Computed values

According to WC, B2 PdCu (Pm-3m) (at 12 GPa) (remark: doubtful) has a D(E) averaged from about 0.2 eV below to about 0.2 eV above E<sub>F</sub> of 0.665 states/eV per atom. At the GGA-PBEsol level, orthorhombic InSnO<sub>3</sub>Br (Pmmm, orthorhombic) (+2.4% biaxial strain in (001), no Poisson relaxation) (remark: doubtful) shows a D(E) averaged from about 0.2 eV below to about 0.2 eV above E<sub>F</sub> of 0.171 states/eV per atom and an E<sub>strained</sub> − E<sub>unstrained</sub> of 15.70 meV/atom. According to LAK, cubic elemental silver (Fm-3m, cubic) has a D(E) averaged from about 0.2 eV below to about 0.2 eV above E<sub>F</sub> of 0.273 states/eV per atom and an average Fermi velocity of 14.45 10⁵ m/s. At the GGA-PBE level, MgPb (Pmma) (+3% biaxial strain in the (001) plane) shows a D(E) averaged from about 0.2 eV below to about 0.2 eV above E<sub>F</sub> of 0.431 states/eV per atom and a mean in-plane stress (negative in compression) of 1.072 GPa. At the GGA-PBE level, cubic Rh3NdC (Pm-3m) (+1.5% (001) biaxial strain, out-of-plane dimension fixed) (remark: doubtful) shows a D(E) averaged from about 0.2 eV below to about 0.2 eV above E<sub>F</sub> of 4.533 states/eV per atom. According to RPBE, CsCl-type nickel monoaluminide has a D(E) averaged from about 0.2 eV below to about 0.2 eV above E<sub>F</sub> of 0.430 states/eV per atom. At the SCAN level, ZrPtGe2 (Pmn21) (+4.5% shear strain between [010] and [100]) shows a D(E) averaged from about 0.2 eV below to about 0.2 eV above E<sub>F</sub> of 0.390 states/eV per atom, an E<sub>strained</sub> − E<sub>unstrained</sub> of 7.405 meV/atom and a shear stress of 2.998 GPa. According to LDA, trigonal Au<sub>2</sub>AgIn<sub>2</sub> (P3m1, trigonal) (remark: doubtful) has a D(E) averaged from about 0.2 eV below to about 0.2 eV above E<sub>F</sub> of 0.332 states/eV per atom. According to LAK, rhombohedral In<sub>4</sub>GaAsSb<sub>4</sub> (R-3m, rhombohedral) (P = 2 GPa) (remark: doubtful) has a D(E) averaged from about 0.2 eV below to about 0.2 eV above E<sub>F</sub> of 0.557 states/eV per atom. According to GGA-PBEsol, tetragonal V<sub>4</sub>Au<sub>5</sub> (I4/mmm, tetragonal) has a D(E) averaged from about 0.2 eV below to about 0.2 eV above E<sub>F</sub> of 0.787 states/eV per atom. At the GGA-PBEsol level, B2 RuAl (Pm-3m) (+0.5% biaxial strain in the (111) plane) shows a D(E) averaged from about 0.2 eV below to about 0.2 eV above E<sub>F</sub> of 0.797 states/eV per atom, an average Fermi velocity of 5.549 10⁵ m/s, an E<sub>strained</sub> − E<sub>unstrained</sub> of 0.858 meV/atom and a mean in-plane stress (negative in compression) of 2.195 GPa. At the GGA-PBE level, trigonal CaRe<sub>2</sub>PAs (P3m1, trigonal) (P = 4 GPa) shows a D(E) averaged from about 0.2 eV below to about 0.2 eV above E<sub>F</sub> of 0.487 states/eV per atom. At the r2SCAN+rVV10 level, PbH4 (Cmcm) shows a D(E) averaged from about 0.2 eV below to about 0.2 eV above E<sub>F</sub> of 0.156 states/eV per atom. At the GGA-PBEsol level, orthorhombic CuSbF<sub>4</sub> (Cmmm, orthorhombic) (P = 6 GPa) (remark: doubtful) shows a D(E) averaged from about 0.2 eV below to about 0.2 eV above E<sub>F</sub> of 0.483 states/eV per atom. At the GGA-PBEsol level, K (Im-3m) shows a D(E) averaged from about 0.2 eV below to about 0.2 eV above E<sub>F</sub> of 0.739 states/eV per atom, an average Fermi velocity of 8.279 10⁵ m/s, an arithmetic mean of the Voigt and Reuss shear moduli of 1.31 GPa, an isotropic Young's modulus in the Voigt–Reuss–Hill (VRH) scheme of 3.53 GPa, an elastic modulus C<sub>11</sub> of 4.23 GPa and an elastic modulus C<sub>12</sub> of 3.53 GPa. Experiment gives K (Im-3m) a shear modulus of 1.3 GPa (bcc), a Young's modulus of 3.4 GPa, a C11 of 3.7 GPa (cubic, single crystal, 295 K) and a C12 of 3.1 GPa (bcc, 298 K). According to GGA-PBEsol, HfNbCN (P3m1) has a D(E) averaged from about 0.2 eV below to about 0.2 eV above E<sub>F</sub> of 0.173 states/eV per atom and an average Fermi velocity of 4.793 10⁵ m/s. According to r²SCAN, orthorhombic ordered Hf<sub>0.75</sub>Zr<sub>0.25</sub> (Pmm2, orthorhombic) (biaxial ε<sub>∥</sub> = +2.4%, (010) plane) has a D(E) averaged from about 0.2 eV below to about 0.2 eV above E<sub>F</sub> of 0.670 states/eV per atom and an average Fermi velocity of 4.192 10⁵ m/s. According to GGA-PBEsol, tetragonal CaZnSn<sub>2</sub> (P4/mmm, tetragonal) has a D(E) averaged from about 0.2 eV below to about 0.2 eV above E<sub>F</sub> of 0.477 states/eV per atom. At the LAK level, BeFeNi2 (P4/mmm) shows a D(E) averaged from about 0.2 eV below to about 0.2 eV above E<sub>F</sub> of 0.399 states/eV per atom, an average Fermi velocity of 5.815 10⁵ m/s, a spin polarisation of the electronic states near the Fermi level of -30.94 % and a highest spin magnetic moment among all atomic sites of 3.076 μ_B. According to PBE+D3(BJ), trigonal Pt<sub>3</sub>S<sub>2</sub>Se<sub>4</sub> (P-3m1, trigonal) (ε = +1.5% along [11-20], all other strain components zero) (remark: doubtful) has a D(E) averaged from about 0.2 eV below to about 0.2 eV above E<sub>F</sub> of 0.180 states/eV per atom. According to GGA-PBE, hexagonal VSSe (P-6m2, hexagonal) has a D(E) averaged from about 0.2 eV below to about 0.2 eV above E<sub>F</sub> of 0.439 states/eV per atom, a spin polarisation of the electronic states near the Fermi level of -28.68 % and a highest spin magnetic moment among all atomic sites of 1.139 μ_B. At the GGA-PBEsol level, W3Mo (P2/m) (+1.5% uniaxial strain along [100]) shows a D(E) averaged from about 0.2 eV below to about 0.2 eV above E<sub>F</sub> of 0.493 states/eV per atom and a stress along the uniaxial loading direction (positive for tension) of 5.292 GPa. According to GGA-PBEsol, HfTiVN3 (P3m1) (at 4 GPa) has a D(E) averaged from about 0.2 eV below to about 0.2 eV above E<sub>F</sub> of 0.482 states/eV per atom. At the optB88-vdW level, cubic titanium mononitride (Fm-3m, cubic) (using the HfN cell parameters) shows a D(E) averaged from about 0.2 eV below to about 0.2 eV above E<sub>F</sub> of 0.584 states/eV per atom, an average Fermi velocity of 5.445 10⁵ m/s, an arithmetic mean of the Voigt and Reuss shear moduli of 100.3 GPa, an isotropic Young's modulus in the Voigt–Reuss–Hill (VRH) scheme of 229.3 GPa, an elastic modulus C<sub>11</sub> of 196.8 GPa and an elastic modulus C<sub>12</sub> of 62.23 GPa. Experimentally, unstrained TiN (Fm-3m) has a shear modulus of 210 GPa (polycrystal, 298 K) and a Young's modulus of 343 GPa. Experimentally, unstrained TiN (cubic, Fm-3m) has a C11 of 631 GPa and a C12 of 171 GPa.